DFT results

Crystal; Space group; Theory; Theoretical band gap [eV]
Au₂SrP₄; Fddd; r2SCAN; 0.16
Pt₂CoCs₂Se₄; Fmmm; HSE06; 1.88
RaGeF₆; R3̄; HSE06; 8.52
Li2PbNiO4; Imma; r²SCAN+U; 1.37
Mo₂LaSbO₉; C2/c; HSE06; 4.32
C₁₀H₆Cl₆CoN₂; P4̄b2; HSE06; 3.99
RuCuBiO₅; C2/c; r2SCAN; 0.00
HgCsF₅; Imma; HSE06; 0.81